First-principles data

## gas-phase protolysis Rh(C2H4)2Cp + HCl → Rh(C2H4)2Cl + CpH
transition-state theory with Eckart tunneling on r2SCAN-D4//ωB97X-D3(BJ) results
remark: the same calculation in ωB97M-V missed its lab check on rates; a lower saddle may exist
log10 of the bimolecular rate constant in cm³/(molecule·s) at 100 °C (high-pressure limit): -25.1
log10 of the bimolecular rate constant in cm³/(molecule·s) at 200 °C (high-pressure limit): -22.7
log10 of the bimolecular rate constant in cm³/(molecule·s) at 300 °C (high-pressure limit): -21.0
log10 of the bimolecular rate constant in cm³/(molecule·s) at 400 °C (high-pressure limit): -19.9

## Si$_{36}$N$_{22}$C$_{28}$H$_{54}$ model of a-SiCN:H at 39 at% H, one CO molecule, lowest-energy site in one cell, centered 2.22 Å from the nearest atom of the pristine glass, shortest contact O–H 2.52 Å
r2SCAN on r2SCAN+rVV10 geometries results
remark: not checked against measurements; the glass is a bond-switching model; for the intact gas, which may also react with the glass
solution energy E$_{sol}$ (gas-phase reference, negative = bound): 0.02 eV